Calculated properties

compound & case & theory & remark & result \\
\hline
gaseous ScMe3 & name: trimethylscandium & G0W0@ωB97X-D3(BJ)//ωB97X-D3(BJ) & not checked against measurements & binding energy of occupied level 1, counted from the highest, with levels of like energy grouped 9.0 eV; binding energy of occupied level 2, counted from the highest, with levels of like energy grouped 10.0 eV; binding energy of occupied level 3, counted from the highest, with levels of like energy grouped 13.3 eV; binding energy of occupied level 4, counted from the highest, with levels of like energy grouped 13.4 eV; binding energy of occupied level 5, counted from the highest, with levels of like energy grouped 21.1 eV; binding energy of occupied level 6, counted from the highest, with levels of like energy grouped 38.5 eV \\
hexagonal La$_{2}$O$_{3}$ & point defect Y$_{La}$, charge +1, spin 1/2, about C1 symmetry, nucleus: Y with 7 O at 2.19 to 2.92 Å, part of the defect, 2.92 Å from the atom with the most spin & r²SCAN on HSE06 geometries & - & ∫(ρ↑ − ρ↓) dV over the atom's Voronoi cell -0.006 electrons \\
thermal ALD of MoSi2 on Mo/Si-terminated tetragonal MoSi2(110) from MoCl4, then Si2H6 & doses: 10 Pa for 2 s then 100 Pa for 10 s, with 5 s purges & a mean-field microkinetic model on rev-vdW-DF2 (worse than guessing on published processes) & this model missed its lab check; no growth of MoSi2; that may be false, as this functional puts deposition too far uphill & net growth per cycle of molybdenum at a deposition temperature of 100 °C 0.00 atoms/nm²; net growth per cycle of silicon at a deposition temperature of 100 °C 0.00 atoms/nm² \\
aqueous half-reaction [Cu(HO$_{2}$)(H$_{2}$O$_{2}$)(O$_{2}$)(H$_{2}$O)] + e⁻ ⇌ [Cu(HO$_{2}$)$_{3}$(H$_{2}$O)]⁻ & ligand, in any protonation state: peroxide & r²SCAN-D4/SMD//B3LYP-D4 with no outer waters and a literature proton hydration energy & the same calculation in ωB97M-V/SMD missed its lab check; the method's mean absolute error on like measurements is 0.26 V; a ligand is largely a radical, so the oxidation state is only formal & standard reduction potential vs. SHE 0.27 V \\
amorphous In-Ga-Zn oxide (In:Ga:Zn = 4:1:1) & O atom (bonded to 3 In and 1 Ga; 3.88 Å from the defect) at an O vacancy with one H 4.1 Å away (charge -1; as H on metal; the missing O was bonded to 3 In and 1 Ga; the metals nearest to the vacant site are In at 1.6 Å, In at 1.7 Å, In at 2.5 Å, In at 3.3 Å and In at 3.4 Å) & DFT (r2SCAN) & not checked against measurements; a learned potential made the glass; it may ionize in a larger cell; metals trap two of the electrons, and in HSE06 such forms are almost never as stable as charge +1; without the cell's charged background, about 0.2 eV higher per unit of positive charge; with the core hole its sign may differ & initial-state O 1s binding energy relative to the average for oxygen in the defect-free film -0.10 eV; ΔE$_{B}$(O 1s, initial state) with respect to the same site in the defect-free cell -0.08 eV \\
gas-phase dissociative ionization e⁻ + RuH(hfac)(CO)2 → RuH(hfac)(CO) + CO⁺ + 2 e⁻ & hfac: hexafluoroacetylacetonato & ωB97M-V//ωB97X-D3(BJ) & not checked against measurements & thermochemical onset at 0 K 16.38 eV \\
bare wurtzite ZnO(10-10) & N atom (in C4H13N2Si; bonded to 2 C and Si, and to Zn of the surface) of the adsorbed product of the step SiH(NMe2)3 → SiH(NMe2)2* + NMe2*, coverage 0.75 per nm² & HSE06 ΔSCF on r²SCAN+rVV10 geometries & not checked against measurements; the product may have lower forms & chemical shift ΔE$_{b}$ of the N 1s core level relative to N with 2 C and one Si as bonded neighbours in an isolated HSi(NMe2)3 molecule 1.34 eV \\
loss of one H atom from adsorbed HCOOH to the Mo(110) surface, leaving HCOO* and H*, at a (CH$_{3}$)$_{3}$CN precoverage of 1.7 per nm² & cell cross-section 1.75 nm^2 & harmonic transition-state theory on rev-vdW-DF2 & this method missed its lab check on clean surfaces' barriers; further bonds break past the saddle & log₁₀ of the forward rate constant k$_{f}$ (s⁻¹) at 200 °C 10.2; log₁₀ of the forward rate constant k$_{f}$ (s⁻¹) at 300 °C 10.7; log₁₀ of the forward rate constant k$_{f}$ (s⁻¹) at 400 °C 11.1; log10 of the backward rate constant in site⁻¹ s⁻¹ at 300 °C and unit coverages -1.4 \\
a-In–Ga–Zn–O with cation ratio In:Ga:Zn = 1:1:2 & Zn atom (bonded to 4 O; 3.72 Å from the defect) at an O vacancy (charge +2; the missing O was bonded to 1 In and 2 Zn; nearest metals Zn at 2.0 Å, Zn at 2.4 Å, In at 2.7 Å, Ga at 3.1 Å and Ga at 3.5 Å) & DFT (r2SCAN) & not checked against measurements; a learned potential made the glass; without the cell's charged background, about 0.2 eV higher per unit of positive charge; with the core hole its sign may differ & initial-state Zn 1s binding energy relative to the average for zinc in the defect-free film -0.32 eV; ΔE$_{B}$(Zn 1s, initial state) with respect to the same site in the defect-free cell -0.61 eV \\
ZnF2(110) & ligand transfer F* + NbCl5 → Cl* + NbFCl4, which hands Cl to a top Zn atom (originally bonded to 5 F), 1.65 nm² cell & r²SCAN+rVV10 & not checked against measurements & energy of the most stable bound configuration located relative to reactants at infinite separation -2.00 eV \\
pristine α-Al$_{2}$O$_{3}$(1$\bar{1}$02) & ordered monolayer of the carboxylic acid C11H5F17O2 (R-COOH → RCOO* + H*, R = 1H,1H,2H,2H-perfluorodecyl, H* on a surface anion), grafting density 2.05 molecules/nm², 1 per simulation cell & optB88-vdW on rev-vdW-DF2 geometries & not checked against measurements & monolayer formation energy per molecule from the uncoated substrate and the vapor (negative values favorable) -4.31 eV \\
SiH$_{3}$CH$_{3}$* → CH$_{3}$* + SiH$_{3}$* on the Si-terminated HfSi(210) surface (b < c < a) & - & optB88-vdW//rev-vdW-DF2 & not checked against measurements & reaction energy E$_{rxn}$, non-interacting separate adsorbates 0.60 eV \\